transition-state theory on optB88-vdW//r²SCAN+rVV10 predicts that (cyclopentadienyl)trimethoxohafnium adsorbed on a full inhibitor layer of aniline (bound by aniline + OH* → C6H6N* + H2O; 4.2 per nm²), less one molecule per cell, on amorphous HfO2 with 6.7 OH per nm² (1.19 nm² cell, gas at 10 Pa) (remark: not checked against measurements; it binds more strongly between the inhibitors; one patch of a glass that a learned potential made; rates may be too high at low temperature; with estimated vibrations) has a log10 of the fractional coverage of physisorbed or chemisorbed intact molecules in equilibrium with the gas at 250 °C, not counting reactions of -3.6.
transition-state theory on r²SCAN+rVV10 gives the reaction Ru(EtCp)(dmpd) → C14H19Ru* + H* (by C-H scission; Ru(EtCp)(dmpd) = (2,4-dimethylpentadienyl)(ethylcyclopentadienyl)ruthenium) at a full inhibitor layer of butanethiol (bound by BuSH → C4H9S* + ½ H2; 6.1 per nm²) on bare (111) face of copper (at a gas pressure of 10 Pa, in a 1.48 nm² simulation cell) (remark: not checked against measurements; a surface atom is drawn up, over an unknown barrier; from a constrained structure, not a true saddle; includes a rearrangement of the surface; the inhibitors move aside, over an unknown barrier; with estimated vibrations) an Arrhenius activation energy of the reaction from the adsorbed state at 250 °C of 4.34 eV, a log10 A (s⁻¹), reaction from the adsorbed state, 250 °C of 14.1, a log10(k/s⁻¹) from the adsorbed state at 250 °C of -27.8 and a log10 of the reactive sticking coefficient at 250 °C of -43.7.
transition-state theory on rev-vdW-DF2//r²SCAN+rVV10 predicts that the reaction O-H* + Ru(acac)3 → O-Ru(acac)2* + Hacac (Ru(acac)3 = tris(acetylacetonato)ruthenium) on monoclinic ZrO₂(-111), hydroxylated (4.5 bridging OH per nm²) (at a gas pressure of 10 Pa, in a 1.33 nm² simulation cell) (remark: this method missed its lab check on sticking probabilities; a lower, reacted state exists; an upper limit; crowded by its periodic images) has a log₁₀ of the net reaction rate per surface site (s⁻¹) at 150 °C, side reactions ignored of -3.8, a log₁₀ of the net reaction rate per surface site (s⁻¹) at 250 °C, side reactions ignored of -3.9, a log₁₀ of the net reaction rate per surface site (s⁻¹) at 350 °C, side reactions ignored of -4.0 and a log₁₀ of the net reaction rate per surface site (s⁻¹) at 450 °C, side reactions ignored of -4.0.
transition-state theory on optB88-vdW//r²SCAN+rVV10 predicts that bis(cyclopentadienyl)nickel adsorbed on a full inhibitor layer of aniline (bound by aniline → C6H6N* + ½ H2; 1.9 per nm²) on bare Ru(0001) (1.57 nm² cell) (remark: not checked against measurements; with estimated vibrations) has an activation energy of non-dissociative desorption at 250 °C (Arrhenius) of 0.84 eV, a decadic logarithm of the molecular desorption rate constant in s⁻¹ at 150 °C of 6.7, a decadic logarithm of the molecular desorption rate constant in s⁻¹ at 250 °C of 8.6 and a decadic logarithm of the molecular desorption rate constant in s⁻¹ at 350 °C of 9.9.
r²SCAN+rVV10 predicts that the reaction Mo(PhEt)2 → Mo(PhEt)* + PhEt (Mo(PhEt)2 = bis(ethylbenzene)molybdenum) on β-Si3N4(0001) with 6.0 OH and 6.0 NH per nm² (1.50 nm² cell) (remark: the slab has a lower form) has a Bader charge on the reacting O atom in the transition state of -1.48 e and a Bader charge on the reacting Mo atom in the transition state of 1.15 e.
r²SCAN+rVV10 predicts that the reaction O-[C4H12NSi]* + Hf(NMe2)4 → O-Hf(NMe2)3* + [C4H12NSi]NMe2 (Hf(NMe2)4 = tetrakis(dimethylamido)hafnium) at a full inhibitor layer of bis(dimethylamino)dimethylsilane (bound by SiMe2(NMe2)2 + H* → SiC4H12N* + C2H7N; 2.0 per nm²), less one molecule per cell, on Mo native oxide, modeled as a-MoO₃ with 4.1 OH/nm² (1.46 nm² periodic slab model) (remark: not checked against measurements; a structure isn't fully relaxed; from a constrained structure, not a true saddle; its electronic state is in doubt; may be too low, as electrons probably enter the slab's coarsely sampled conduction band; one patch of a glass that a learned potential made) has an ETS relative to the separated reactants of -0.09 eV and a transition-state energy relative to the adsorbed state of 2.02 eV.
transition-state theory on r²SCAN+rVV10 predicts that the reaction [C6H5N]H* + MoCl5 → [C6H5N]MoCl4* + HCl at a full inhibitor layer of aniline (bound by aniline + OH* → C6H6N* + H2O; 4.9 per nm²) on hydroxylated wurtzite ZnO(0001), with 5.6 bridging OH per nm² (1.44 nm² cell, gas at 10 Pa) (remark: not checked against measurements; from a constrained structure, not a true saddle; the polar slab has an unscreened field; with estimated vibrations) has a log10 of the reactive sticking coefficient at 400 °C of -29.1.
r²SCAN+rVV10 predicts that the reaction Ru(CO)3(dmbd·H)* + H2 → RuH(CO)3* + dmbd·H2 on TiN(111), with a full layer of O in the places of the next N, and H on one O in three, carrying the product of O-H* + Ru(dmbd)(CO)3 → O-Ru(CO)3(dmbd·H)* (0.93 nm² periodic slab model) (remark: not checked against measurements; other bonds change too; the reference surface relaxed to a lower form) has a reaction energy before product desorption, relative to the separated reactants of -0.23 eV and a product desorption energy of 0.45 eV.
rev-vdW-DF2//r²SCAN+rVV10 predicts that the reaction [C4H9S]* + HfCl4 → Cl* + [C4H9S]HfCl3 at a full inhibitor layer of butanethiol (bound by BuSH → C4H9S* + ½ H2; 6.1 per nm²) on bare (110) face of tungsten (1.48 nm² periodic slab model) (remark: not checked against measurements; the top may be a constrained point on the way into the layer) has an ETS relative to the separated reactants of 3.95 eV.
rev-vdW-DF2//r²SCAN+rVV10 predicts that the reaction F* + Hf(MeCp)2Me(OMe) → Me* + Hf(MeCp)2F(OMe) (Hf(MeCp)2Me(OMe) = methoxo(methyl)bis(methylcyclopentadienyl)hafnium) on non-crystalline Al₂O₃ with an areal fluorine density of 7.2 atoms nm⁻² (2.22 nm² periodic slab model) (remark: not checked against measurements; one patch of a glass that a learned potential made; the slab has a lower form) has a reaction energy before product desorption, relative to the separated reactants of -1.08 eV.
ωB97M-V//r²SCAN+rVV10 gives the reaction O-H* + TiI4 → O-TiI3* + HI at a full inhibitor layer of (dimethylamino)trimethylsilane (bound by SiMe3(NMe2) + H* → SiC3H9* + C2H7N; 2.8 per nm²), less one molecule per cell, on a-SiO₂ (4.1 OH/nm²) (1.45 nm² periodic slab model) (remark: not checked against measurements; one patch of a glass that a learned potential made; the slab has a lower form) an ETS relative to the separated reactants of 0.21 eV, a transition-state energy relative to the adsorbed state of 0.88 eV, a ΔETS, inhibited minus uninhibited surface, each at its best site of 0.51 eV, a reaction energy before product desorption, relative to the separated reactants of -0.32 eV and an energy of the separated products relative to the separated reactants of -0.09 eV.
r²SCAN+rVV10 predicts that the reaction Ru(dmbd)(CO)3 → Ru(dmbd)(CO)2* + CO (Ru(dmbd)(CO)3 = tricarbonyl(2,3-dimethylbutadiene)ruthenium) on hydroxylated rutile SnO2(110), with 4.7 terminal OH and 4.7 bridging OH per nm² (1.29 nm² cell) (remark: sensitive to the slab's thickness) has a dTS(Ru–O) of the bond formed in the reaction of 2.39 angstrom, a dTS(Ru–C) of the bond cleaved in the reaction of 2.65 angstrom, a lower bound on the imaginary frequency along the reaction coordinate at the transition state of 37 cm-1 and a zero-point energy correction to the transition-state energy relative to the separated reactants of -0.03 eV.
transition-state theory on HSE06-D3(BJ)//r²SCAN+rVV10 predicts that bis(ethylcyclopentadienyl)ruthenium adsorbed on a full inhibitor layer of butanethiol (bound by BuSH + NH2* → C4H9S* + NH3; 3.4 per nm²) on silicon (100)-(2×1) surface in which every dimer carries one NH₂ group and one hydrogen atom (NH₂ always on the same side of the row) (1.18 nm² periodic slab model) (remark: not checked against measurements; with estimated vibrations) has an activation energy of non-dissociative desorption at 250 °C (Arrhenius) of 0.58 eV, a decadic logarithm of the molecular desorption rate constant in s⁻¹ at 150 °C of 11.3 and a decadic logarithm of the molecular desorption rate constant in s⁻¹ at 250 °C of 12.6.
transition-state theory on optB88-vdW//r²SCAN+rVV10 gives the reaction [C4H9O3P]H* + Ru(EtCp)2 → [C4H9O3P]Ru(EtCp)* + EtCpH (Ru(EtCp)2 = bis(ethylcyclopentadienyl)ruthenium) at a full inhibitor layer of butylphosphonic acid (bound by BuPO3H2 → PC4H10O3* + H*; 2.8 per nm²) on (0001) surface of wurtzite CoO bearing 5.7 bridging OH groups per square nanometre, representing cobalt native oxide (at a gas pressure of 10 Pa, in a 1.40 nm² simulation cell) (remark: not checked against measurements; the separated products may be too high; this method nearly closes the oxide's gap; with estimated vibrations) a kB T² d ln k_des/dT for the gaseous product at 250 °C of 1.63 eV and a log10(k_des/s⁻¹) of the gaseous product at 250 °C of 3.3.
r²SCAN+rVV10 predicts that the reaction Mo(CO)2(NO)* + H2 → Mo(CO)(NO)(H2)* + CO on Cu2O(100) with 5.6 bridging OH per nm² (a model of copper's native oxide), carrying the product of O-H* + Mo(MeCp)(CO)2(NO) → O-Mo(CO)2(NO)* + MeCpH (1.43 nm² periodic slab model) (remark: the reference surface relaxed to a lower form; the surface rearranged as it relaxed) has a dTS(Mo–H) of the bond formed in the reaction of 1.77 angstrom, a dTS(Mo–C) of the bond cleaved in the reaction of 3.15 angstrom and a lower bound on the imaginary frequency along the reaction coordinate at the transition state of 69 cm-1.
transition-state theory on HSE06-D3(BJ)//r²SCAN+rVV10 gives the reaction Si-H* + Ru(EtCp)2 → Si-Ru(EtCp)* + EtCpH (Ru(EtCp)2 = bis(ethylcyclopentadienyl)ruthenium) on 2×1 reconstruction of the Si₀.₅Ge₀.₅ (100) surface terminated with one hydrogen per dimerized atom (at a gas pressure of 10 Pa, in a 1.22 nm² simulation cell) (remark: r2SCAN+rVV10 missed its lab check on sticking probabilities; a lower path may exist; one random arrangement of the alloy; with estimated vibrations) a log10(k/s⁻¹) from the adsorbed state at 250 °C of -3.3.